According to r2SCAN+rVV10, for its lowest face, Ga3NaTe5 (space group No. 198) has a surface energy γ of 0.32 J m⁻².
According to r2SCAN, for its lowest face, Zn2Cu6Os6Ru3NiH2 (space group No. 156) has a surface energy γ of 0.25 J m⁻² and a work function of 5.18 eV.